First-principles data

According to r²SCAN, a (1 0 2)-oriented F1 P1 Sr1 Zn1 surface [P4/nmm] has a specific surface energy of 0.60 J m⁻². According to r²SCAN+rVV10, a (1 0 2)-oriented Al1 Ca3 Zn1 surface [Cmcm] has a specific surface energy of 0.72 J m⁻². At the r²SCAN level, the (20-21) surface of TiMoN2 [P63/mmc] shows a specific surface energy of 2.22 J m⁻². According to r²SCAN+rVV10, a (1 0 0)-oriented As4 Ga2 Sr3 surface [C2/c] has a specific surface energy of 0.72 J m⁻². According to r²SCAN, a (3 1 1)-oriented double perovskite barium indium niobate surface has a specific surface energy of 1.25 J m⁻². At the r²SCAN level, the (100) surface of PrInO3 [Pnma] shows a specific surface energy of 1.26 J m⁻². According to r²SCAN, the (001) surface of FePd5 [Cmmm] has a specific surface energy of 1.77 J m⁻². According to r²SCAN+rVV10, a (0 1 0)-oriented Ca3 O12 Ti4 Y1 surface [Pm] has a specific surface energy of 1.53 J m⁻². At the r²SCAN level, a (0 0 1)-oriented Co2 Fe1 Y2 surface [Immm] shows a specific surface energy of 1.22 J m⁻². At the r²SCAN+rVV10 level, a (3 3 1)-oriented Ag1 Sb1 Y1 surface [F-43m] shows a specific surface energy of 0.65 J m⁻². According to r²SCAN+U, a (1 1 -3)-oriented Ca1 Cr1 La1 O6 Ti1 surface [Pc] has a specific surface energy of 1.42 J m⁻². At the r²SCAN level, the (1 1 0) facet of trivanadium heptoxide (V3O7) [I4/mmm] shows a specific surface energy of 0.37 J m⁻². According to r²SCAN, the (311) surface of ZnCr2Te4 [Fd-3m] has a specific surface energy of 0.56 J m⁻². At the r²SCAN level, a (10-11)-oriented Ba1 Cd1 Ga4 O8 surface [P-31m] shows a specific surface energy of 1.21 J m⁻². At the r²SCAN+U level, a (10-11)-oriented Ba1 Mn2 O6 Sr1 surface [P63/mmc] shows a specific surface energy of 1.11 J m⁻². At the r²SCAN+rVV10 level, a (0001)-oriented Hf5 Sn3 surface [P63/mcm] shows a specific surface energy of 1.86 J m⁻². At the r²SCAN level, the (010) surface of TaNbCu2Al2 [Amm2] shows a specific surface energy of 2.48 J m⁻². At the r²SCAN level, the (011) surface of Pd4GeSb [Pnma] shows a specific surface energy of 1.03 J m⁻². At the r²SCAN level, the (0001) surface of SrGa(BO3)F2 [P-62c] shows a specific surface energy of 0.68 J m⁻². According to r²SCAN+rVV10, a (0 0 1)-oriented Ag3 Sn1 Te3 surface [P21/c] (remark: perhaps lowered by a distortion) has a specific surface energy of 0.28 J m⁻². According to r²SCAN, the (130) surface of Tb4Se5 [I4/m] has a specific surface energy of 0.58 J m⁻². At the r²SCAN level, a (10-10)-oriented Al9 Ba1 Fe2 surface [P6/mmm] shows a specific surface energy of 1.27 J m⁻². According to r²SCAN+rVV10, the (1 0 0) facet of aluminum fluoride (AlF3) [Pm-3m] has a specific surface energy of 1.10 J m⁻². At the r²SCAN+rVV10 level, the (1 0 3) facet of zirconia (ZrO2) [P42/nmc] shows a specific surface energy of 1.55 J m⁻². Experimentally, ZrO2 (tetragonal, P42/nmc) has a mean surface energy of 0.9 J/m² (nanostructure, surface enthalpy, nanocrystalline samples, area from XRD crystallite size, oxide melt solution calorimetry).